Calculated properties

When MnFe₄B₂P (No. 140) is calculated with r²SCAN, the principal plasma energy ratio ħω_p,mid/ħω_p,max is 1, the solar absorptance α_s (flat surface) is 43 %, the luminous transmittance in daylight (200 nm film) is 0.00 %, the plasmonic quality factor −ε_1/ε_2 at 555 nm is 0.05, the spectral reflectance at 555 nm is 53 % and the polarised reflectance contrast ΔR at 555 nm is 2 points.
We ran r2SCAN+rVV10 on Ba7In3O2 (Cmmm) and found that its principal plasma energy ratio ħω_p,mid/ħω_p,max is 0.97, its solar absorptance α_s (flat surface) is 52 %, its luminous transmittance in daylight (200 nm film) is 0.00 %, its plasmonic quality factor −ε_1/ε_2 at 555 nm is 0.08, its spectral reflectance at 555 nm is 48 % and its polarised reflectance contrast ΔR at 555 nm is 4 points.
We ran r²SCAN on La₃Mg₄Si₄ (No. 71) and found that its principal plasma energy ratio ħω_p,mid/ħω_p,max is 0.95, its solar absorptance α_s (flat surface) is 52 %, its luminous transmittance in daylight (10 nm film) is 26 %, its plasmonic quality factor −ε_1/ε_2 at 633 nm is 0.00, its spectral reflectance at 633 nm is 43 % and its polarised reflectance contrast ΔR at 633 nm is 5 points.
We ran r²SCAN on HfAl (No. 123) and found that its principal plasma energy ratio ħω_p,mid/ħω_p,max is 1, its solar absorptance α_s (flat surface) is 42 %, its luminous transmittance in daylight (10 nm film) is 29 %, its plasmonic quality factor −ε_1/ε_2 at 250 nm is 0.11, its spectral reflectance at 250 nm is 46 % and its polarised reflectance contrast ΔR at 250 nm is 2 points.
When Zr₂Al₃ (No. 43) is calculated with r²SCAN, the principal plasma energy ratio ħω_p,mid/ħω_p,max is 0.77, the solar absorptance α_s (flat surface) is 47 %, the luminous transmittance in daylight (10 nm film) is 24 %, the plasmonic quality factor −ε_1/ε_2 at 633 nm is 0.00, the spectral reflectance at 633 nm is 52 % and the polarised reflectance contrast ΔR at 633 nm is 3 points.
When Nb6GeC3 (P21/m) is calculated with r²SCAN, the principal plasma energy ratio ħω_p,mid/ħω_p,max is 0.65, the solar absorptance α_s (flat surface) is 42 %, the luminous transmittance in daylight (10 nm film) is 21 %, the plasmonic quality factor −ε_1/ε_2 at 633 nm is 0.00, the spectral reflectance at 633 nm is 56 % and the polarised reflectance contrast ΔR at 633 nm is 2 points.
We ran r²SCAN on NbMo₅ (No. 65) and found that its principal plasma energy ratio ħω_p,mid/ħω_p,max is 0.97, its solar absorptance α_s (flat surface) is 33 %, its luminous transmittance in daylight (10 nm film) is 14 %, its plasmonic quality factor −ε_1/ε_2 at 633 nm is 0.05, its spectral reflectance at 633 nm is 61 % and its polarised reflectance contrast ΔR at 633 nm is 0 points.
We ran r²SCAN on Ti₃Re₂Cd (No. 123) and found that its principal plasma energy ratio ħω_p,mid/ħω_p,max is 1, its solar absorptance α_s (flat surface) is 46 %, its luminous transmittance in daylight (10 nm film) is 14 %, its plasmonic quality factor −ε_1/ε_2 at 633 nm is 0.00, its spectral reflectance at 633 nm is 56 % and its polarised reflectance contrast ΔR at 633 nm is 4 points.
When MnGaAl (P4/nmm) is calculated with r²SCAN, the principal plasma energy ratio ħω_p,mid/ħω_p,max is 1, the solar absorptance α_s (flat surface) is 45 %, the luminous transmittance in daylight (10 nm film) is 22.3 %, the plasmonic quality factor −ε_1/ε_2 at 555 nm is 0.00, the spectral reflectance at 555 nm is 50 % and the polarised reflectance contrast ΔR at 555 nm is 1 points.
When Zr₂Ni (No. 139) is calculated with r²SCAN, the principal plasma energy ratio ħω_p,mid/ħω_p,max is 0.97, the solar absorptance α_s (flat surface) is 37 %, the luminous transmittance in daylight (200 nm film) is 0.00 %, the plasmonic quality factor −ε_1/ε_2 at 555 nm is 0.23, the spectral reflectance at 555 nm is 59 % and the polarised reflectance contrast ΔR at 555 nm is 6 points.
We ran r²SCAN on Y₃Si₂ (No. 127) and found that its principal plasma energy ratio ħω_p,mid/ħω_p,max is 1, its solar absorptance α_s (flat surface) is 52 %, its luminous transmittance in daylight (10 nm film) is 27 %, its plasmonic quality factor −ε_1/ε_2 at 633 nm is 0.00, its spectral reflectance at 633 nm is 44 % and its polarised reflectance contrast ΔR at 633 nm is 4 points.
When MoIr2 (Pnma) is calculated with r²SCAN, the principal plasma energy ratio ħω_p,mid/ħω_p,max is 0.82, the solar absorptance α_s (flat surface) is 36 %, the luminous transmittance in daylight (10 nm film) is 9 %, the plasmonic quality factor −ε_1/ε_2 at 532 nm is 0.00, the spectral reflectance at 532 nm is 62 % and the polarised reflectance contrast ΔR at 532 nm is 5 points.
We ran r²SCAN on Ni₈Pd₃As₄ (No. 225) and found that its principal plasma energy ratio ħω_p,mid/ħω_p,max is 1, its solar absorptance α_s (flat surface) is 42 %, its luminous transmittance in daylight (10 nm film) is 27 %, its plasmonic quality factor −ε_1/ε_2 at 633 nm is 0.15, its spectral reflectance at 633 nm is 55 % and its polarised reflectance contrast ΔR at 633 nm is 0 points.
When CrGa2 (P4/mmm) is calculated with r²SCAN, the principal plasma energy ratio ħω_p,mid/ħω_p,max is 1, the solar absorptance α_s (flat surface) is 53 %, the luminous transmittance in daylight (10 nm film) is 18 %, the plasmonic quality factor −ε_1/ε_2 at 633 nm is 0.00, the spectral reflectance at 633 nm is 46 % and the polarised reflectance contrast ΔR at 633 nm is 22 points.
We ran r2SCAN+rVV10 on Ag7Sn (P-6m2) and found that its principal plasma energy ratio ħω_p,mid/ħω_p,max is 0.79, its solar absorptance α_s (flat surface) is 20 %, its luminous transmittance in daylight (10 nm film) is 30 %, its plasmonic quality factor −ε_1/ε_2 at 633 nm is 1.55, its spectral reflectance at 633 nm is 79 % and its polarised reflectance contrast ΔR at 633 nm is 3 points.
When Nb5Sb4 (I4/m) is calculated with r2SCAN+rVV10, the principal plasma energy ratio ħω_p,mid/ħω_p,max is 0.86, the solar absorptance α_s (flat surface) is 46 %, the luminous transmittance in daylight (10 nm film) is 25 %, the plasmonic quality factor −ε_1/ε_2 at 633 nm is 0.00, the spectral reflectance at 633 nm is 50 % and the polarised reflectance contrast ΔR at 633 nm is 3 points.